When RhPtCuSn (#216) is calculated with DFT-r2SCAN, the N_4d(EF) of Rh in states/(eV·Rh atom) is 1.24, the N_5d(EF) of Pt in states/(eV·Pt atom) is 0.51, the N_3d(EF) of Cu in states/(eV·Cu atom) is 0.10, the N_5s(EF) of Sn in states/(eV·Sn atom) is 0.042 and the N_5p(EF) of Sn in states/(eV·Sn atom) is 0.46.

When Tb₂ReB₆ (#55) is calculated with DFT-r2SCAN, the N_5d(EF) of Tb in states/(eV·Tb atom) is 0.15, the N_5d(EF) of Re in states/(eV·Re atom) is 0.77 and the N_2p(EF) of B in states/(eV·B atom) is 0.083.

We ran DFT-r2SCAN on CrP₄ (#15) and found that its N_3d(EF) of Cr in states/(eV·Cr atom) is 0.56 and its N_3p(EF) of P in states/(eV·P atom) is 0.073.

When YMg2Co9 (R-3m) is calculated with DFT-r2SCAN, the N_4d(EF) of Y in states/(eV·Y atom) is 0.43 and the N_3d(EF) of Co in states/(eV·Co atom) is 0.67.